hydroxylated α-cristobalite SiO2(101) (single silanols, 4.9 OH/nm²), reaction O-ZnMe* + NH3 → O-Zn(NH2)* + CH4 (co-reactant's ligand exchange; following O-H* + ZnMe2 → O-ZnMe* + CH4; the grafted Zn is bonded to one O of the surface), lateral cell size 1.63 nm² / transition-state theory on rev-vdW-DF2//r2SCAN+rVV10 (remark: r2SCAN+rVV10 missed its lab check on barriers) / log10(r/s⁻¹) per free site from the gas at 1 Torr and 100 °C: -0.4 / log10(r/s⁻¹) per free site from the gas at 1 Torr and 200 °C: 0.0 / log10(r/s⁻¹) per free site from the gas at 1 Torr and 300 °C: 0.3 / log10(r/s⁻¹) per free site from the gas at 1 Torr and 400 °C: 0.5 / common logarithm of the rate coefficient in s⁻¹ for reaction from the adsorbed state at T = 100 °C: 0.0 / common logarithm of the rate coefficient in s⁻¹ for reaction from the adsorbed state at T = 200 °C: 2.5